Calculated properties

crystal; space group; system; method; remark; result
HfSnS4; P3m1; -2% biaxial strain in the (0001) plane; DFT (PBE); -; hole mass (harmonic mean over directions) 0.390 m_e
rock salt lithium chloride; -; at 3 GPa; DFT (LDA); -; hole mass (harmonic mean over directions) 1.122 m_e
NbMo2ReS8; -; free-standing 2D crystal, +1% biaxial strain in its plane; DFT (PBEsol); -; "hole mass (harmonic mean over directions) 2.878 m_e; energy relative to the unstrained cell 2.624 meV/atom; mean in-plane stress, positive in tension 1.632 N/m"
InGa2Al2N5; R3m; -0.8% biaxial strain in the (11-20) plane; DFT (r2SCAN); -; "hole mass (harmonic mean over directions) 0.693 m_e; energy relative to the unstrained cell 1.983 meV/atom; mean in-plane stress, positive in tension -3.219 GPa"
Pb2HfSnO6; P4mm; -; RPBE; -; hole mass (harmonic mean over directions) 0.753 m_e
Cs3MgBr5; I4/mcm; -; PBEsol+U; doubtful; hole mass (harmonic mean over directions) 2.252 m_e
bismuth sulphide (Bi2S3); -; free-standing 2D crystal; WC; -; hole mass (harmonic mean over directions) 0.923 m_e
Cs3MgCl5; I4/mcm; -; DFT (PBEsol); doubtful; hole mass (harmonic mean over directions) 2.422 m_e
Cs2Ba2Cl3Br3; Pmm2; -; DFT (r2SCAN); doubtful; hole mass (harmonic mean over directions) 2.459 m_e
Sr2HfZrO6; P21/c; +1.6% biaxial strain in the (001) plane; DFT (r2SCAN); doubtful; hole mass (harmonic mean over directions) 5.999 m_e
In3GaSe3S; P3m1; -1.5% biaxial strain in the (0001) plane; r²SCAN+rVV10; -; "hole mass (harmonic mean over directions) 0.311 m_e; energy relative to the unstrained cell 3.822 meV/atom; mean in-plane stress, positive in tension -1.530 GPa"
In2Ga2AlP5; R3m; -; PBE+D3(BJ); -; hole mass (harmonic mean over directions) 0.213 m_e